Computed values

* EuCm3(PO4)4 [Cm, No. 8]: r2SCAN per-atom electron population of the occupied Eu(5d) states 1.1, centroid of the occupied Eu 5d PDOS (E_VBM = 0) -3.86 eV, per-atom electron population of the occupied Eu(4f) states 6.2, centroid of the occupied Eu 4f PDOS (E_VBM = 0) -1.16 eV, Cm 6d PDOS per atom integrated over occupied states 1.1, occupied Cm 6d band center relative to the VBM -3.88 eV